Simulation summary

[LAK] Si4Ge3C in P-43m: electronic density of states near the Fermi level (within about 0.4 eV) = 0.046 states/eV per atom
[PBEsol] Hf3MoGa2 in P2/m: electronic density of states near the Fermi level (within about 0.4 eV) = 0.410 states/eV per atom, maximum zone-centre phonon frequency ω_max of the modelled cell = 234.1 1/cm
[HSE06] RuCd2 in I4/mcm, on the lattice of RuSn2: electronic density of states near the Fermi level (within about 0.4 eV) = 0.496 states/eV per atom, maximum zone-centre phonon frequency ω_max of the modelled cell = 247.2 1/cm
[PBEsol+SOC] Cr3Fe3Ir2N2 in Fmmm (remark: doubtful): electronic density of states near the Fermi level (within about 0.4 eV) = 1.060 states/eV per atom, max. atomic spin moment m_s = 2.280 μ_B, magnitude of the largest atomic orbital magnetic moment = 0.083 μ_B
[HSE06] Sc3Bi2Te in C2/m: electronic density of states near the Fermi level (within about 0.4 eV) = 0.378 states/eV per atom
[TM] CaMgAg4Se8 in I-4 (remark: doubtful: the average over energy may be far from the value at the Fermi level itself, and can even change the other way): electronic density of states near the Fermi level (within about 0.4 eV) = 0.310 states/eV per atom
[vdW-DF-cx] Al3GaN2AsP in Cm: electronic density of states near the Fermi level (within about 0.4 eV) = 0.155 states/eV per atom
[rMS-RPBEl] δ-YH2 in Fm-3m: electronic density of states near the Fermi level (within about 0.4 eV) = 0.220 states/eV per atom